formula  space group  method  G [GPa]  elastic modulus (E) [GPa]  experiment
AlGdO3  Pnma, orthorhombic  DFT-r2SCAN  70  179  AlGdO3 (perovskite, Pnma): shear modulus 120 GPa (isotropic aggregate value)
SnLa2O  P4/nmm, tetragonal  r2SCAN+rVV10  32  85  -
Hf2Pb2Ge11O30  C2/m, monoclinic  r2SCAN+rVV10  120  307  -
Rb2NaLiCa4I12  C2/m  DFT-r2SCAN  6  15  -
VAl3O6  P21/m, monoclinic  r2SCAN+U  91  235  -
Rh2AuS4  P2/m, monoclinic  r2SCAN+rVV10  16  45  -
K2Ag(HF2)I2  C2221  r2SCAN+rVV10  9  23  -
Sn3CaNaGeAs4  Pm, monoclinic  r2SCAN+rVV10  35  86  -
LiBiO4H2  P21/c, monoclinic  r2SCAN+D4  55  136  -
Sc2KAsS2  P-3m1, trigonal  r2SCAN+rVV10  42  104  -
WLaBaNaO6  P21, monoclinic  r2SCAN+U  49  125  -
Ru2ThSi2  I4/mmm, tetragonal  r2SCAN+rVV10  99  250  -
ZrGaF7  Pnma, orthorhombic  DFT-r2SCAN  59  143  -
Pt4ThK  P6/mmm, hexagonal  DFT-r2SCAN  13  35  -
Ga3Ni4Ge4  R3m, rhombohedral  DFT (LDA)  55  146  -
Fe6Ga5  C2/m  DFT-r2SCAN  67  172  -